DFT-r2SCAN gives an extra Ni atom in amorphous Al3O3N (charge +1, mean over cells) (remark: a learned potential made the glass) a Bader charge of nickel (Ni) at the beginning of the diffusion hop of 0.53 e, a M_tot at the migration IS of 1 Bohr magnetons, a distance between Ni and the closest neighboring atom in the initial configuration for migration of 1.94 Å and a strain energy of the glass in the initial state of migration of 0.79 eV.
DFT-r2SCAN gives Ni migration by the interstitial mechanism in Mo3Si (Pm-3n) a QTAIM (Bader) net atomic charge of Ni at the saddle point of -1.12 e, a m_Ni at the TS of 0 Bohr magnetons, a transition-state relaxation volume of 17.7 Å^3, a d_min(Ni-Si) at the TS of 1.96 Å and a d_min(Ni-Mo) at the TS of 2.16 Å.